Simulation summary

* Ti3GaN2 in P6_3/mmc, single bismuth impurity atom: DFT (r2SCAN) (remark: it replaces Ga) heat of solution at saturation 0.56 eV, change of volume 6.0 Å³ per solute atom
* ZnTe, He_{i} migration, charge state 0: RPA+ on r2SCAN's orbitals (remark: this method missed its lab check) migration barrier (in all three dimensions) 0.59 eV
* NpSeBr in Pmmn: hybrid DFT (HSE06) calculated layer band gap 2.35 eV
* bixbyite In2O3, pair made of a Zr-on-In substitution and a Zn-on-In substitution: DFT (r2SCAN) binding energy (positive if they attract) (Zn_In(0) + Zr_In(+1) → Zn_In–Zr_In(+1)) 0.13 eV, binding energy (positive if they attract) (Zn_In(-1) + Zr_In(+1) → Zn_In–Zr_In(0)) 0.48 eV
* CdHgSeS in R3m, Hg-on-Cd antisite, growth conditions giving the lowest defect formation energy: r2SCAN+rVV10 with HSE06 band edges formation energy with Fermi level in mid gap 0.02 eV
* ZnO, pair made of a Mg-on-Zn substitution and a Ga-on-Zn substitution: PBE0 binding energy (positive if they attract) (Ga_Zn(+1) + Mg_Zn(0) → Ga_Zn–Mg_Zn(+1)) -0.01 eV
* SnScAuSeS2 in Cmcm, (010) surface, Sn-terminated, with Au beneath: DFT (r2SCAN) surface energy 0.24 J/m2
* Cd2TeSe in P-4m2, Cd vacancy, in the growth that favours it most: r2SCAN+rVV10 with HSE06 band edges (remark: further charges may be stable) formation energy with Fermi level in mid gap 1.69 eV